Calculations on CaInAlS$_4$ [Cmcm] with r2SCAN yield a Ca RMS displacement per axis at 0 K of 0.054 Å, an In RMS displacement per axis at 0 K of 0.043 Å, an Al RMS displacement per axis at 0 K of 0.053 Å and a S RMS displacement per axis at 0 K of 0.057 Å. With HSE06 + SOC, we obtain for holes in SrAg$_2$SnSe$_4$ [I222] a Seebeck coefficient at 300 K and a carrier concentration of 1e+18 cm⁻³ of 365 uV/K, a Seebeck coefficient at 300 K and a carrier concentration of 1e+19 cm⁻³ of 179 uV/K and a Seebeck coefficient at 300 K and a carrier concentration of 1e+20 cm⁻³ of 53 uV/K. Calculations on SrCaSn [Pnma] with HSE06 + SOC yield a ratio of a-axis electrical conductivity to relaxation time at 300 K without doping of 7.6e-06 ×10¹⁸ per Ω m s, a ratio of a-axis electrical conductivity to relaxation time at 600 K without doping of 0.0098 ×10¹⁸ per Ω m s, a ratio of a-axis electrical conductivity to relaxation time at 900 K without doping of 0.14 ×10¹⁸ per Ω m s, a ratio of b-axis electrical conductivity to relaxation time at 300 K without doping of 1.1e-05 ×10¹⁸ per Ω m s, a ratio of b-axis electrical conductivity to relaxation time at 600 K without doping of 0.015 ×10¹⁸ per Ω m s and a ratio of b-axis electrical conductivity to relaxation time at 900 K without doping of 0.21 ×10¹⁸ per Ω m s. With HSE06, we obtain for CsYMo$_2$O$_8$ [P2/c] an electronic dielectric constant of 3.31, a refractive index n of 1.82, a Δn of 0.052, a normal-incidence reflectance below the band gap of 0.084 and an electronic contribution to the polarizability of 20.2 Å³ per formula unit. Calculations on gray selenium with r2SCAN+rVV10 and r2SCAN yield a ⟨ħω_LO⟩ of 17 meV. Calculations on holes in C10H8AgClN2 [C2/c] with r2SCAN + SOC yield a Seebeck coefficient at 900 K and a carrier concentration of 1e+18 cm⁻³ of 763 uV/K, a Seebeck coefficient at 900 K and a carrier concentration of 1e+19 cm⁻³ of 566 uV/K, a Seebeck coefficient at 900 K and a carrier concentration of 1e+20 cm⁻³ of 366 uV/K and a Seebeck coefficient at 900 K and a carrier concentration of 1e+21 cm⁻³ of 160 uV/K. Calculations on MgFeGe$_2$O$_6$ [C2/c] with r2SCAN+U and HSE06 yield a wavenumber ν̃ of the most intense IR line of 741 cm⁻¹, an intensity of the strongest infrared line of 907 km/mol, a total infrared absorption intensity of 5831 km/mol and a highest polar LO phonon frequency of 886 cm⁻¹. With r2SCAN + SOC, we obtain for electrons in LaAsP4 [P21/m] (remark: The undoped crystal's own electrons and holes change the coefficient by 10 μV/K or more up to 10¹⁸ per cm³ at 300 K, up to 10¹⁹ at 600 K and up to 10²⁰ at 900 K, and the second set's often at heavier doping and lower temperature too. Those values hang on the gap, and on giving electrons and holes the same relaxation time. r2SCAN usually makes a gap too narrow. HSE06 gives these bands a gap of 0.63 eV) a largest ratio of power factor to scattering time at 600 K with a thermopower of at least 100 μV/K in magnitude of 11 ×10¹⁰ W/(m K² s).